First-principles data

DFT-r2SCAN gives model 2 of an O vacancy with added 2 H near the a-SiO<sub>2</sub>/a-InGaZnO<sub>4</sub> interface (0.4 Å into the amorphous SiO2 from interface 1) (remark: one site in one model; includes a wider rearrangement of the stack; the passivant doesn't stay bonded at the defect; an unsure charge correction; its depth differs with its charge; not checked against measurements) a binding energy of 2 H relative to free atoms (positive = bound), with the Fermi level at the valence band maximum of amorphous InGaZnO<sub>4</sub> of 8.72 eV.